DFT results

| formula | space group | case | measured | functional | remark | E_surf [J/m²] |
|---|---|---|---|---|---|---|
| (100) NbWCr₂N₂ surface | #129 | 6.0 Å film | - | r²SCAN | doubtful: it includes the strain energy of another functional's geometry | 3.16 |
| (001) MnS₂ surface | #205 | 5.4 Å film | - | PBEsol | - | 0.97 |
| (112̄0) wurtzite CdTe surface | - | 11.6 Å film | - | PBE | - | 0.17 |
| (101̄0) Zr₂InC MAX phase surface | #194 | 11.5 Å film | - | r²SCAN | doubtful: it includes the strain energy of another functional's geometry | 2.32 |
| (101) Bi₂O₂S surface | #139 | 10.9 Å film | - | PBEsol | - | 0.45 |
| (010) HfZrN₂ surface | #12 | 4.8 Å film | - | PBE | - | 2.74 |
| (0001) Ni₂In₃ surface | #164 | 15.8 Å film | - | LDA | doubtful: it includes the strain energy of another functional's geometry | 1.34 |
| (001) NaCl-type LuN surface | - | 11.9 Å film | - | r2SCAN+rVV10 | doubtful: it includes the strain energy of another functional's geometry | 1.57 |
| (100) TaW₂Mo₂ surface | #12 | 6.5 Å film | - | LDA | doubtful: it includes the strain energy of another functional's geometry | 4.10 |
| (100) CaNi₂Si₂ surface | #139 | 7.9 Å film | - | PBEsol | - | 1.56 |
| (112̄0) HfTaSi₂ surface | #166 | 7.3 Å film | - | PBE | doubtful: it includes the strain energy of another functional's geometry | 1.88 |
| (100) TiSiO₄ surface | #31 | 5.7 Å film | - | PBE | - | 0.61 |
| In5GaAs6 | Cm | (010) surface, 6.5 Å film | - | PET-OMat-S+D3(BJ) (machine-learned potential) | - | 0.69 |
| (101) L10 PdPt surface | - | 6.8 Å film | - | PBE | - | 1.47 |
| rock-salt LuSe | Fm-3m | (110) surface, 7.8 Å film | - | PET-OMat-S (machine-learned potential) | - | 0.60 |
| (001) WPt surface | #51 | 15.0 Å film | - | SevenNet-l3i5 (machine-learned potential) | - | 1.49 |
| (112̄0) wurtzite MgTe surface | #186 | 13.7 Å film | - | PBEsol | - | 0.34 |
| alpha-quartz SiO2 | P3121 | (0001) surface, 5.5 Å film | SiO2 (quartz, P3121): mean surface energy = 0.78 J/m² (powder) | BKS (force field) | - | 3.59 |
| (001) rock-salt CdO surface | - | 20.9 Å film | CdO (Fm-3m): mean surface energy = 0.5 J/m² (rough surface enthalpy from heat of dissolution of powder, heat of solution calorimetry) | LDA | - | 0.82 |
| (110) GaSb surface | - | 8.8 Å film | - | PW91 | doubtful: it includes the strain energy of another functional's geometry | 0.47 |
| (112̄0) InAl₂P₃ surface | #156 | 6.0 Å film | - | LDA | doubtful: it includes the strain energy of another functional's geometry | 0.98 |
| (112̄0) BeZn₂S₂Se surface | #156 | 3.7 Å film | - | PW91 | doubtful: it includes the strain energy of another functional's geometry | 0.22 |
| (100) WMoSi₄ surface | #12 | 11.7 Å film | - | PET-MAD-S 1.6 (machine-learned potential) | - | 2.14 |
| (100) W₂MoGe₂Si₄ surface | #42 | 4.6 Å film | - | PET-OMAD-S (machine-learned potential) | - | 1.98 |
| (112̄0) hcp Y surface | #194 | 7.2 Å film | - | MEAM (force field) | - | 1.56 |
| (001) CoNiAl₂ surface | #4 | 13.7 Å film | - | PBEsol | - | 2.73 |
| (112̄0) VNbN₂ surface | #156 | 6.2 Å film | - | PBEsol | doubtful: it includes the strain energy of another functional's geometry | 1.61 |
| (112̄0) PdPtSbBi surface | #156 | 8.4 Å film | - | BLYP | doubtful: it includes the strain energy of another functional's geometry | 0.35 |
| (112̄0) Pb₄SnSe₅ surface | #166 | 8.6 Å film | - | BLYP | doubtful: it includes the strain energy of another functional's geometry | 0.08 |
| RbCl | Pm-3m | (110) surface, 8.2 Å film | - | PBEsol | - | 0.19 |
| (010) Ga₂GeSiO₇ surface | #8 | 4.1 Å film | - | r2SCAN+D3(BJ) | - | 2.08 |
| (010) Al₃P₂As surface | #44 | 11.7 Å film | - | PBEsol | - | 0.99 |